| Crystal | System | Method | Remark | Result |
|---|---|---|---|---|
| amorphous Si₃N₄ with 4.3×10¹⁴ cm⁻² NH₂ and 4.3×10¹⁴ cm⁻² NH | inhibitor layer of pinacolborane (bound by HBpin + H* → BC6H12O2* + H2), 1.16 nm² cell | HSE06-D3(BJ)//r²SCAN+rVV10 | r2SCAN+rVV10 missed its lab check on layers' densities and losses; one patch of a glass that a learned potential made; the slab has a lower form | saturated surface coverage, with filling stopped when sites run out or the energy gain per further molecule is more than 0.5 eV below that of the first 1.7 molecules per nm² |
| intermediate in the aqueous cleavage of the Si-H bond of Si(OH)3-H by HF2⁻ | 3 further explicit waters, etchant at 1 mol/L, associative path; at this point: adduct | ωB97M-V/SMD//B3LYP-D4 | - | Wiberg bond index of the Si–H bond to the leaving group 0.81; IAO-derived charge of the silicon center 1.68 e; IAO charge on the leaving H -0.26 e; bond order (Wiberg) of the new Si–F linkage 0.46 |
| one iron atom on an unsupported GaSe monolayer with one selenium vacancy on the upper side | - | RPBE on r²SCAN+rVV10 geometries | not checked against measurements; a trap on the path costs more to leave; from below, a trap on the path costs more to leave; leaving the opening costs more | through-sheet diffusion barrier from above, starting at the landing site 1.06 eV; penetration barrier from below, relative to the landing site 0.31 eV |
| H₃O⁺-assisted cleavage of the Si–N bond of Si(NHSiH₃)₂(OH)-NHSiH₃ (a Si3N4 model cluster) by H₃PO₄ in water | 3 further explicit waters, etchant at 1 mol/L, its parts already together, a second alternative to the lowest path found, associative path | LC-ωPBE-D3(BJ)/SMD//B3LYP-D4 | this method missed its lab check; ωB97M-V's Si-N barriers are far below those from measured etch rates | free energy of activation ΔG_act (25 °C, max. rise from reactants or any prior minimum) 39.0 kJ mol⁻¹ |